formula & functional & remark & activation barrier from the adsorbed reactant [eV] & energy of the transition state relative to the gas-phase reactant [eV] \\
\hline
the reaction CH3OH* → CH3* + OH* on Mo(111) & r²SCAN+rVV10//rev-vdW-DF2 & the same calculation in rev-vdW-DF2 missed its lab check & 1.00 & -0.04 \\